According to SevenNet-0 (machine-learned potential), F substituting for O (4-fold site) in Zr3SiO8 [I-42m] (1 in 32) has a substitution energy of -0.07 eV.
At the TM level, Mg3Cd5Te8 [Pm] shows a theoretical widest gap near the Fermi level of 1.414 eV and a theoretical gap between filled and empty levels of 1.414 eV.
According to hybrid DFT (HSE06), Cu$_\text{Zn}$ (5-fold site) in Pt$_4$ScSr$_2$Zn$_3$ [#21] (1 in 9) (remark: doubtful: it includes the strain energy of another functional's geometry) has a substitution energy of 0.73 eV.
At the DFT (r2SCAN) level, neutral Va$_\text{La}$ in CaLa$_2$Zn [#123] (32-atom cell, from the pure elements) shows a defect formation energy of 1.45 eV.
At the DFT (r2SCAN) level, NbTi$_5$ (110) [#38] (7.8 Å film) shows a surface energy of 2.06 J/m².
According to TASK, a sheet of PtS$_2$ [#166] (1 layer) (remark: doubtful) has a mean electron mass of 0.43 electron masses.
At the DFT (r2SCAN) level, Ni$_3$Pd (010) [#12] (3.9 Å film) shows a work function of 4.44 eV.
According to r²SCAN+rVV10, Ir$_4$Mg [#87] has a density of states within about 0.2 eV of the Fermi level of 0.605 states/eV per atom.
At the DFT (r2SCAN) level, AuCu3-type Sn$_3$Y (111) (8.0 Å film) shows a surface energy of 0.42 J/m².
According to PET-OMat-S+D3(BJ) (machine-learned potential), Hf$_2$NiPtSi$_2$ [#160] has a lowest optical phonon at the zone centre (negative if imaginary) of 93.96 cm⁻¹.
At the DFT (r2SCAN) level, neutral Te$_\text{i}$ in Cd$_4$Hg$_2$Se$_3$Te$_3$ [#156] (36-atom cell, from the pure elements) shows a defect formation energy of 1.68 eV.
According to DFT (LDA), ZrMnZnCu3 [R3m] has a volume of 13.1 Å³ per atom.
According to r²SCAN0, Se$_\text{Cl}$ (site 2 of 2) in CdCl$_3$Tl [#74] (1 in 18) has a theoretical widest gap near the Fermi level of 2.400 eV, a theoretical gap between filled and empty levels of 2.400 eV, a net spin moment of the cell of 1 μB and a largest spin moment on one atom of 0.644 μB.
At the PET-OMat-S (machine-learned potential) level, a neutral H interstitial in ScCu2O4 [I41/a] (28-atom cell, from the pure elements) shows a defect formation energy of -0.06 eV.
At the hybrid DFT (HSE06) level, H$_\text{O}$ (next to 2 Nb) in R-Nb$_2$O$_5$ [#12] (1 in 30) shows a theoretical widest gap near the Fermi level of 3.530 eV and a theoretical gap between filled and empty levels of 0.000 eV. In experiments on undoped Nb2O5 (amorphous), the band gap is 3.4 eV.
At the DFT (r2SCAN) level, Co$_4$Ni$_3$ (100) [#71] (3.6 Å film) shows a mean distance to the nearest neighbour of 2.304 Å, a distance between the film's outermost nuclei of 2.284 Å and a shortest distance between two atoms of 2.217 Å.